| crystal | space group | case | method | result |
|---|---|---|---|---|
| CoPtW2 | No. 25 | - | DFT-LDA | density of states within about 0.2 eV of the Fermi level 0.593 states/eV per atom; mean Fermi velocity 4.456 10⁵ m/s |
| Mo3N4W | No. 42 | +1.6% [010] uniaxial strain | GGA-PBEsol | density of states within about 0.2 eV of the Fermi level 0.557 states/eV per atom; energy relative to the unstrained cell 4.089 meV/atom; uniaxial stress, positive in tension 8.228 GPa |
| BaNiSTe | No. 25 | under 2 GPa pressure | GGA-PBEsol | lattice constant a 4.452 Å; lattice constant b 4.653 Å; lattice constant c 9.196 Å; density 6.201 g/cm³; mean distance to the nearest neighbour 2.583 Å; shortest distance from Te to its first shell of neighbours 2.450 Å |
| Ti3W3Al2C4 | P3m1 | - | GGA-PBEsol | density 9.192 g/cm³; mean distance to the nearest neighbour 2.214 Å; lattice constant a 2.992 Å; lattice constant c 18.58 Å; mean distance from the Ti site to its first shell of neighbours 2.125 Å |